| Compound | System | Functional | Remark | Result |
|---|---|---|---|---|
| methylated amorphous SiO2 (a model of SiOCH), with 2.8 Si-CH3 and 1.4 OH per nm² | reaction C-H* + RuO4 → C-(RuO4·H)* at a full inhibitor layer of butyltrihydroxysilane (bound by Si(nBu)(OH)3 → SiC4H11O3* + H*; 2.8 per nm²), 1.45 nm² cell | rev-vdW-DF2//r2SCAN+rVV10 | not checked against measurements; an unconfirmed saddle; one patch of a glass that a learned potential made; the slab may have a lower form | E_TS − E(separated reactants) 1.08 eV; transition-state energy relative to the adsorbed state 1.50 eV; increase in TS energy caused by the inhibitor, relative to the uninhibited surface, each at its best site 0.25 eV |
| clean (0001) surface of ruthenium | reaction RuO4 → RuO3* + O* at a full inhibitor layer of acetylacetone (enol) (bound by Hacac → C5H7O2* + ½ H2; 2.5 per nm²), simulation cell cross-section 1.57 nm² | r2SCAN+rVV10 | not checked against measurements; the inhibitors move aside, over an unknown barrier | E_TS − E(separated reactants) -3.28 eV; increase in TS energy caused by the inhibitor, relative to the uninhibited surface, each at its best site 1.99 eV; final-state energy with products adsorbed, relative to reactants at infinite separation -4.32 eV |